Computed values

Task: estimate the r²SCAN result for L10 VPt(100) surface (outermost layer V, subsurface Pt and, on the other side, outermost layer Pt, subsurface V).
Answer: mean surface energy 2.65 J/m² and mean tensile surface stress averaged over directions 0.5 N/m